Computed values

Q: What does LDA give for Zr3GeO8 in C2/m, No. 12 (remark: doubtful: it includes the strain energy of another functional's geometry)?
A: The ΔEf is -3.31 eV atom⁻¹.